Simulation summary

compound; case; theory; remark; result
cubic SrTiO3:Nb (Pm-3m) with Nb_Ti on 3.7% of Ti sites, 6.2×10²⁰ cm⁻³; periodically repeated neutral dopants, lattice constants fixed at the undoped r2SCAN values, no SOC; TASK on r2SCAN geometries; "the same calculation in HSE06 missed its lab check; forms that distort the whole host were lower"; "optical effective mass (undoped host with as many electrons in rigid bands) 0.748 m_e; unscreened plasma energy (undoped host with as many electrons in rigid bands) 1.07 eV"
InAlP2 (P-4m2) with Zn on 3.12% of the In sites (3.4×10²⁰ cm⁻³); ordered alloy, periodic array of neutral dopants, at the undoped r2SCAN lattice, no spin-orbit coupling; r2SCAN meta-GGA; the same calculation in HSE06 missed its lab check; "optical effective mass (undoped host with as many holes in rigid bands) 0.589 m_e; unscreened plasma energy (undoped host with as many holes in rigid bands) 0.893 eV"
cubic BN (F-43m) with a 1.56% Sn fraction on the B sublattice (1.3×10²¹ cm⁻³); periodically repeated neutral dopants, lattice constants fixed at the undoped r2SCAN values, no SOC; TASK on r2SCAN geometries; the same calculation in HSE06 missed its lab check; "optical effective mass (undoped host with as many electrons in rigid bands) 0.397 m_e; unscreened plasma energy (undoped host with as many electrons in rigid bands) 2.15 eV"
tellurium-doped AlSb (F-43m) with a dopant concentration of 2.7×10²⁰ atoms/cm³ (1.56% of the antimony replaced); neutral dopants in a periodic supercell, lattice constants fixed at the undoped r2SCAN+rVV10 values, without SOC; r2SCAN meta-GGA; the same calculation in HSE06 missed its lab check; "optical effective mass (undoped host with as many electrons in rigid bands) 0.390 m_e; unscreened plasma energy (undoped host with as many electrons in rigid bands) 0.972 eV"
zinc-doped AlAs (F-43m) with a dopant concentration of 6.8×10²⁰ atoms/cm³ (3.12% of the aluminum replaced); periodically repeated neutral dopants, lattice constants fixed at the undoped r2SCAN values, no SOC; TASK on r2SCAN geometries; the same calculation in HSE06 missed its lab check; "optical effective mass (undoped host with as many holes in rigid bands) 0.554 m_e; unscreened plasma energy (undoped host with as many holes in rigid bands) 1.30 eV"